{"formula": "LaIr3", "sg": "R-3m", "xc": "PBE", "formation energy per atom [eV/atom]": -0.52}